Computed values

CCSD(T)//ωB97X-D3(BJ) predicts that the gas-phase ion-pair formation e⁻ + ZnH(iPr) → ZnH⁻ + iPr⁺ + e⁻ (remark: not checked against measurements) has a thermodynamic threshold (T = 0 K) of 9.42 eV.
LAK on r2SCAN geometries predicts that a Zn atom (bonded to 4 O; 2.65 Å from the defect) at interstitial H (charge -1; as H on metal; nearest metals Zn at 1.7 Å, Zn at 1.7 Å, Zn at 2.6 Å, Zn at 2.6 Å and Zn at 2.7 Å) in amorphous indium-zinc oxide (1:3 In:Zn) (remark: such values missed their lab check; a learned potential made the glass; usually not the lowest form at this charge) has a zinc-67 quadrupolar coupling C_Q of 28.2 MHz.
LAK with a full core hole on r2SCAN geometries gives an O atom (neighbours In at 2.05 Å (which has 5 O), In at 2.10 Å (5 O), In at 2.11 Å (6 O)) in amorphous In-Ga-Zn oxide (In:Ga:Zn = 4:2:3) (defect-free, quenched sample 2, 1 eV broadening, energy scale calibrated to ZnO's measured peak) (remark: such values missed their lab check; a learned potential made the glass) an O K-edge onset energy (σ = 0.25 Mb) of 531.43 eV, a centre of gravity of the oxygen K-edge X-ray absorption spectrum over 528–548 eV of 538.28 eV, a X-ray absorption peak energy Ep (O K edge, 1st of 2 peaks) of 532.8 eV and an energy of the 2nd of 2 peaks in the O K-edge XANES of 536.9 eV.
r2SCAN+rVV10 predicts that the reaction SiH3(NiPr2) → SiH2(NiPr2)* + H* (SiH3(NiPr2) = (diisopropylamino)silane) on clean ruthenium (0001) surface (1.01 nm² cell) (remark: not checked against measurements; other bonds change too) has an energy of the adsorbed products relative to the separated reactants of -4.22 eV.
r2SCAN gives tetragonal Li2CuSn2 (I41/amd, No. 141) (r2SCAN structure) a ρλ along the a axis at constant λ of 15.8 ×10⁻¹⁶ Ω m², a resistivity–mean free path product for transport along c, constant-λ approximation of 19.6 ×10⁻¹⁶ Ω m² and a resistivity times electron mean free path (same λ for all states, from the directional mean of the conductivity) of 16.9 ×10⁻¹⁶ Ω m².
PBE0-D3(BJ) predicts that the gas-phase reaction In(NMe2)3 + NH3 → In(NH2)(NMe2)2 + HNMe2 has a size of the imaginary frequency along the reaction coordinate at the transition state of 1257 cm-1, a dTS(N-H), breaking bond of 1.266 Å, a dTS(In-N), breaking bond of 2.208 Å, an interatomic distance between nitrogen and hydrogen in the transition state, for the bond that forms of 1.348 Å and an interatomic distance between indium and nitrogen in the transition state, for the bond that forms of 2.240 Å.
rev-vdW-DF2 gives Ti(NH)F adsorbed on the N/Ti-terminated TiN(100) surface (remark: this method missed its lab check) a ΔE_form (ref. Ti(s), HF(g), NH3(g), H2(g)) of -2.36 eV.
ωB97M-V//ωB97X-D3(BJ) predicts that dissociative ionization of gas-phase CF3CH2CH3 by electron impact to give CH3CHCF3⁺ + H + 2e⁻ (parent molecule: 1,1,1-trifluoropropane) has a thermodynamic threshold (T = 0 K) of 13.03 eV.
r2SCAN gives tantalum replacing scandium in L12 scandium trialuminide (remark: not checked against measurements) a defect relaxation volume of -7.6 Å3, a formation energy sensitivity to equibiaxial tensile strain in the (001) plane, ∂E_form/∂ε of 71 meV/% and a ∂E_form/∂ε for [100] uniaxial loading with free lateral relaxation, tensile strain positive of 29 meV/%.
PBEsol on r2SCAN geometries predicts that Ag substituting for Nb in amorphous NbN (mean over sites) (remark: not checked against measurements; a learned potential made the glass; only 1 site gave a value; sites were chosen for an easy hop of the host's atom) has a migration barrier into a neighboring Nb vacancy of 0.99 eV and an Ea(vacancy hop) − Ea(Nb self-hop), from barrier difference minus vacancy binding of -0.02 eV.
PBEsol ΔSCF on r2SCAN+rVV10 geometries gives a C atom (in C12H31AlN3; bonded to 2 H, N and C; C-N 1.51 Å, C-C 1.51 Å; one of 2 alike) of reacted Al(NEt2)3 (turned into C12H31AlN3 (with H from the slab, on O)) on α-cristobalite SiO2(101) with 4.9 single silanols per nm² (coverage 0.61 per nm²) (remark: not checked against measurements; other products may be lower) a core-level C 1s binding-energy shift (relative to C bonded to 2 H, N and C in gaseous Al(NEt2)3) of 0.71 eV.
transition-state theory on RPBE//r2SCAN+rVV10 predicts that the etch step HCl(g) → Cl (on 1 Ti) + H (on 1 O) (HCl splitting its H-Cl bond, starting over Ti and O) on fluorinated anatase TiO2(001), with 4.7 terminal F per nm² (1.28 nm² cell) (remark: not checked against measurements) has a base-10 logarithm of the forward rate per unoccupied site in s⁻¹, from the gas at 1 Torr, 25 °C of -7.5, a base-10 logarithm of the forward rate per unoccupied site in s⁻¹, from the gas at 1 Torr, 250 °C of -3.0 and a base-10 logarithm of the forward rate per unoccupied site in s⁻¹, from the gas at 1 Torr, 600 °C of -0.4.
r2SCAN+rVV10 gives t-Hf0.5Zr0.5O2:La (P42/nmc) with 12.5% La on the cation sublattice and 3.12% charge-compensating V_O on the O sublattice (clamped to the polar phase's (111) plane at 0% biaxial strain, in its own lowest orientation, one quasi-random Hf14Zr14La4O62 cell) (remark: the tetragonal cell is distorted, and is tetragonal only on average) a V/N_cation of 34.61 Å3 and an average in-plane normal stress, (σ1 + σ2)/2, tension positive of 0.7 GPa.
r2SCAN-D4//ωB97X-D3(BJ) gives the Pt(CH3)2(CO)2···H pre-reaction complex for gas-phase abstraction leading to Pt(CH2)(CH3)(CO)2 + H2 (doublet) (remark: not checked against measurements) a H − H(separated reactants) at 298 K of -0.1 kJ/mol.
r2SCAN-D4//ωB97X-D3(BJ) gives the gas-phase silylation Ir(acac)(cod) + Si2H6 → Ir(SiH3)(cod) + SiH3OC(CH3)(CHC(CH3)(O)) (acac: acetylacetonate, cod: 1,5-cyclooctadiene) (remark: not checked against measurements) an enthalpy of reaction at 298 K of 130.1 kJ/mol.
DD-r2SCAN predicts that the gold interstitial in beta-silicon nitride (P63/m, No. 176) (net spin 0 μB at charge +1 and 1 μB at charge 0) has a (+/0) thermodynamic transition level above the valence band edge of 3.87 eV and a donor ionization energy (+/0) of 3.08 eV.
ωB97X-D3(BJ) gives gaseous HfEtCl (name: chloro(ethyl)hafnium) a zero point energy (ZPE) of 1.748 eV.
HISS predicts that interstitial H in HfO2 (Pca21) (net spin 0 μB at charge +1 and 1 μB at charge 0) (remark: one charge is never the lowest (negative U); such values missed their lab check) has a structural relaxation energy of the q = +1 state from the atomic positions of the q = 0 state of 1.72 eV, a dimensionless Huang–Rhys coupling constant S for the defect relaxing in charge state +1 from its charge 0 geometry of 39, a ħω_eff, charge state q = +1, along the +1/0 configuration coordinate of 40 meV, a ħω_eff, charge state q = 0, along the +1/0 configuration coordinate of 40 meV and a spectral width of the emission at T = 0 K (h⁺ capture, initial q = 0) of 0.71 eV.
PBEsol ΔSCF on r2SCAN+rVV10 geometries predicts that an O atom (bonded to H and C; donating an H bond to O) of intact adsorbed tBuCOOH on half-monolayer (2×1) phase of O in triply coordinated sites on Mo(110) (coverage 0.89 per nm²) (remark: its lab check passed, but had no case like this) has a binding energy of the O 1s photoemission line (zero at the Fermi level, calibrated using one measured line) of 533.17 eV.
LAK + Boltzmann transport with a constant mean free path predicts that orthorhombic Li4Sr3Sb4 (Immm, No. 71) (r2SCAN structure, axes a < b < c) (remark: not checked against measurements; without dispersion, so weakly bound layers or chains may lie too far apart; its Fermi surface is small, so slight doping could change this greatly) has a transverse orbital magnetoresistance Δρ/ρ at Bλ = 100 T nm (averaged over three axes) of 2.3 %, a transverse orbital magnetoresistance Δρ/ρ at Bλ = 1000 T nm (averaged over three axes) of 120 %, a longitudinal orbital MR ratio [ρ(B) − ρ(0)]/ρ(0) at Bℓ = 100 T nm, three-axis mean of 0.29 % and a longitudinal orbital MR ratio [ρ(B) − ρ(0)]/ρ(0) at Bℓ = 1000 T nm, three-axis mean of 2.1 %.
r2SCAN+rVV10 predicts that initially bare a-Al2O3 with 9.9 HF adsorbed per nm² (1.11 nm² cell) (remark: a rebuilt layer, which a real surface needn't reach; from a provisional projection; one patch of a glass that a learned potential made; the slab may be too thin) has an ICOHP(H-O), mean for added H bonded to 1 O of -9.29 eV and an average covalent bond order ICOBI between H and O for newly added H bonded to 1 O of 0.76.
RPBE//r2SCAN+rVV10 predicts that the etch step (*Ge)(*GeH)(*Si)Si(OH) + H2O(g) → (*Ge)(*Si)Si(OH)2 + *GeH2 (H2O breaking the Si-Ge dimer bond) on (OH + H)/Si0.5Ge0.5(100) (one Si–OH and one Ge–H per dimer, alternate sides of the row) (at the Si that starts bonded to O at 1.66, Si at 2.36, Ge at 2.40 and Ge at 2.46 Å, whose 2.46 Å bond breaks, 1.22 nm² cell) (remark: r2SCAN+rVV10 missed its lab check on barriers; one random arrangement of the alloy) has a reaction barrier measured from the adsorbed initial state of 1.51 eV, a saddle-point energy relative to the separated-reactant asymptote of 1.26 eV and a reverse barrier of 1.59 eV.
r2SCAN with spin–orbit coupling + a Boltzmann size-effect model gives L12 MgAg3 (averaged over orientations, single crystal with fully diffuse surfaces) (remark: not checked against measurements; its bulk resistivity comes from a calculation that missed its lab check) a square-wire resistivity at 295 K and 5 nm linewidth of 20.2 μΩ·cm, a square-wire resistivity at 295 K and 10 nm linewidth of 11.7 μΩ·cm, a square-wire resistivity at 295 K and 20 nm linewidth of 7.30 μΩ·cm and a square-wire resistivity at 295 K and 50 nm linewidth of 4.66 μΩ·cm.
r2SCAN+rVV10//rev-vdW-DF2 predicts that the reaction O2* → 2 O* on Si-terminated MnP-type RhSi(011) (axes b < a < c) (remark: the same calculation in rev-vdW-DF2 missed its lab check; it probably has a faster way to split) has an energy barrier for the surface reaction from the adsorbed initial state of 0.03 eV and an ETS − E(gas-phase reactant) of -2.03 eV.